Computed values

[GGA-PBE] (110)-oriented orthorhombic TiMoSi₄ surface in F222, 8.1 Å film: DOS near EF (about ±0.2 eV) = 0.516 states/eV per atom
[GGA-PBEsol] cubic vanadium metal (V) in Im-3m, (311) face, 5.0 Å film: DOS near EF (about ±0.2 eV) = 1.769 states/eV per atom
[r²SCAN] orthorhombic PdSe2 in Pbca, (100) surface, 6.3 Å film: DOS near EF (about ±0.2 eV) = 0.224 states/eV per atom
[r²SCAN] (100)-oriented orthorhombic WIrO₄ surface in Cmmm, 13.2 Å film: DOS near EF (about ±0.2 eV) = 0.451 states/eV per atom
[DFT-LDA] (010)-oriented monoclinic CoNi₂Al₃ surface in P2₁/m, 6.0 Å film: DOS near EF (about ±0.2 eV) = 0.578 states/eV per atom
[DFT-LDA] (11-20)-oriented rhombohedral TiMoNH surface in R3m, 8.9 Å film: DOS near EF (about ±0.2 eV) = 0.668 states/eV per atom
[GGA-PBE] orthorhombic RuFe₂ in Fmmm: DOS near EF (about ±0.2 eV) = 1.100 states/eV per atom, Fermi velocity averaged over the Fermi surface = 3.379 10⁵ m/s, spin polarisation of the electronic states near the Fermi level = 17.75 %, maximum atom-resolved spin moment = 2.562 μ_B
[GGA-PBEsol] (110)-oriented cubic BeFeNiSi surface in F-43m, 7.6 Å film (remark: doubtful): DOS near EF (about ±0.2 eV) = 0.693 states/eV per atom
[GGA-PBEsol] elemental ruthenium (Ru), (10-10)-oriented slab, about 9 Å thick, with Pt for the outermost Ru: DOS near EF (about ±0.2 eV) = 1.369 states/eV per atom
[r²SCAN] Janus PtSSe in P3m1, 2D sheet, 4 layers (remark: doubtful): DOS near EF (about ±0.2 eV) = 0.136 states/eV per atom
[GGA-PBEsol] indium metal (In), (001)-oriented slab, about 11 Å thick, with Al for the outermost In (remark: doubtful: the k-mesh, or the interpolation on it, may be too coarse): DOS near EF (about ±0.2 eV) = 0.601 states/eV per atom
[GGA-PBEsol] (010)-oriented monoclinic TiIrSi₂ surface in P2₁/m, 6.0 Å film: DOS near EF (about ±0.2 eV) = 0.699 states/eV per atom
[GGA-PBEsol] MoFePt2 in P4/mmm, (110) surface, 3.8 Å film: DOS near EF (about ±0.2 eV) = 0.879 states/eV per atom, maximum atom-resolved spin moment = 2.985 μ_B
[DFT-LDA] (100)-oriented tetragonal LaCo₂Ge₂ surface in I4/mmm, 6.0 Å film: DOS near EF (about ±0.2 eV) = 0.923 states/eV per atom
[vdW-DF-cx] HgIn₂, (100)-oriented slab, about 9 Å thick (remark: doubtful): DOS near EF (about ±0.2 eV) = 0.456 states/eV per atom
[GGA-PBE] (110)-oriented orthorhombic IrCuAl₂ surface in Cmme, 6.5 Å film: DOS near EF (about ±0.2 eV) = 0.500 states/eV per atom
[GGA-PBEsol] MoSiC2 in P63mc: DOS near EF (about ±0.2 eV) = 0.350 states/eV per atom, modulus of rigidity (Hill average) = 101.8 GPa, Young's modulus E in the Hill approximation = 265.2 GPa, c11 = 377.6 GPa, c12 = 155.8 GPa, c13 = 125.1 GPa
[BLYP] (111)-oriented fcc iridium surface, 6.7 Å film: DOS near EF (about ±0.2 eV) = 1.354 states/eV per atom
[MS2] tetragonal MgHg₂ in I4/mmm: DOS near EF (about ±0.2 eV) = 0.268 states/eV per atom, Fermi velocity averaged over the Fermi surface = 10.72 10⁵ m/s
[GGA-PBE] (001)-oriented rutile vanadium(IV) oxide surface in P4₂/mnm, 5.7 Å film: DOS near EF (about ±0.2 eV) = 0.501 states/eV per atom, spin polarisation of the electronic states near the Fermi level = 99.22 %, maximum atom-resolved spin moment = 0.835 μ_B
[PW91] W2Mo in Fmmm, (001) surface, 13.4 Å film: DOS near EF (about ±0.2 eV) = 0.652 states/eV per atom
[GGA-PBE] (11-20)-oriented trigonal PtSeTe surface in P3m1, 9.8 Å film: DOS near EF (about ±0.2 eV) = 0.311 states/eV per atom
[GGA-PBEsol] NiFe in P-6m2: DOS near EF (about ±0.2 eV) = 0.938 states/eV per atom, Fermi velocity averaged over the Fermi surface = 3.187 10⁵ m/s, spin polarisation of the electronic states near the Fermi level = -39.80 %, maximum atom-resolved spin moment = 2.332 μ_B [lab value: Fe0.5Ni0.5 (alloy, Fm-3m): ordered moment 2.6 μB (for Fe, neutron diffraction and magnetometry)]
[GGA-PBE] (11-20)-oriented hexagonal MoRu surface in P-6m2, 4.1 Å film: DOS near EF (about ±0.2 eV) = 1.305 states/eV per atom
[GGA-PBE] (010)-oriented orthorhombic ordered W₀.₅Mo₀.₅ surface in Cmmm, 11.1 Å film: DOS near EF (about ±0.2 eV) = 0.746 states/eV per atom
[GGA-PBE] Ni6AuCu2Sn3 in P-3m1, (10-10) surface, 3.6 Å film: DOS near EF (about ±0.2 eV) = 0.626 states/eV per atom
[r²SCAN] α-Zr in P63/mmc, (10-11) surface, 4.9 Å film (remark: doubtful: the cells may differ in a second way, such as a distortion that only some of them made, so their differences needn't come from the stated change): DOS near EF (about ±0.2 eV) = 1.202 states/eV per atom
[GGA-PBEsol] (010)-oriented orthorhombic Ta₂NbCN₂ surface in Amm2, 4.6 Å film: DOS near EF (about ±0.2 eV) = 0.987 states/eV per atom
[GGA-PBE] monoclinic ordered W₀.₈Mo₀.₂ in C2/m: DOS near EF (about ±0.2 eV) = 0.489 states/eV per atom
[GGA-PBEsol] (111)-oriented cubic PdAl₂ surface in Fm-3m, 6.9 Å film: DOS near EF (about ±0.2 eV) = 0.456 states/eV per atom
[r²SCAN] PdAg3 in P-6m2, (11-20) surface, 5.6 Å film: DOS near EF (about ±0.2 eV) = 0.423 states/eV per atom
[DFT-LDA] MnP-type PtGe in Pnma, (001) surface, 12.1 Å film: DOS near EF (about ±0.2 eV) = 0.351 states/eV per atom